{"compound": "NaLiGa2Te4", "space_group": "I-4", "method": "PET-MAD-S 1.6 (machine-learned potential)", "bulk modulus [GPa]": 27}